Calculated properties

MACE-MPA-0 (machine-learned potential) predicts that a neutral Al-on-Zn antisite in Y3Zn2Al3 (space group Cmcm) (48-atom cell, from the pure elements) has an E$_{form}$ of -0.09 eV.
HSE03 gives the (110) surface of NiCu2Al3 (space group P4/mmm) (10.4 Å film) (remark: doubtful: it includes the strain energy of another functional's geometry) a specific surface energy of 1.16 J/m².
HSE06 hybrid DFT gives a neutral Mg vacancy in Mg2Sc3Hf (space group P4/mmm) (24-atom cell, from the pure elements) (remark: doubtful: it includes the strain energy of another functional's geometry) an E$_{form}$ of 1.93 eV.
r2SCAN meta-GGA gives the CoPd$_4$Al$_5$ (110) surface (space group P4/mmm) (6.3 Å thick) a near-Fermi-level density of states (DOS, window half-width ≈ 0.2 eV) of 0.376 states/eV per atom, a DOS spin polarization near E$_F$ of -6.15 % and a largest local magnetic moment (spin contribution) of 1.315 Bohr magnetons.